Computed values

tetragonal Cu3AsSe4 (I-42m, #121), +2% biaxial strain in the (001) plane, other dimensions held by r²SCAN → mean density of states in a window of roughly ±0.2 eV centred on EF 0.303 states/eV per atom, strain energy 7.121 meV/atom, direction-averaged in-plane stress σip (positive for tension) 2.673 GPa
BaPbRu2O6 (Imm2) by AM05 → magnetic moment 0.33 μB per atom